* Hf(OiPr)4 adsorbed on amorphous SiO2 with 2.1 OSiMe3 and 2.1 OH per nm², coverage 0.69 per nm², intact: HSE06-D3//r2SCAN+rVV10 (remark: not checked against measurements; one small patch, and a learned potential made the glass; counts from the monomer, though the vapour can be largely dimers; the surface is metastable, as it has a lower form; at best metastable, as a reacted form is lower in r2SCAN+rVV10) adsorption energy E_ads (negative = exothermic) -1.04 eV
* CH2NH adsorbed on N-terminated ε-TaN(10-11): rev-vdW-DF2 (remark: this method missed its lab check) E_ads (negative if bound) -3.33 eV, ΔEf (vs. CH4(g), NH3(g), H2(g)) -0.93 eV
* NiCp2 adsorbed on bare Rh(111), coverage 1.01 per nm², intact: r2SCAN+rVV10 (remark: this method missed its lab check; partly dissociated, with a bond stretched by over 18%; the clean slab may have lower forms) adsorption energy E_ads (negative = exothermic) -3.55 eV
* TiI4 on clean TiN(100), molecularly adsorbed at 0.86 per nm²: rev-vdW-DF2 (remark: the same calculation in r2SCAN+rVV10 missed its lab check; the program warned about an electronic state) adsorption energy E_ads (negative = exothermic) -3.87 eV